First-principles data

formula; symmetry; case; method; result
Cu2InAlSe4; I-42m; Tl substituting for In, 1 in 4; PBEsol+D3; calculated energy gap between occupied and unoccupied states 0.000 eV
Hf3TaRh2; P4/mmm; -; PET-MAD-S 1.6 (machine-learned potential); bulk modulus B 145 GPa
Zr2CuSi4; Cmcm; (001) surface, 9.2 Å film; r2SCAN+D3(BJ)-ATM; work function φ 4.39 eV
ordered K0.5Na0.5CdSb(11-20) surface; #164; 4.8 Å thick film; PBEsol+D3; conduction band minimum below the vacuum level 2.95 eV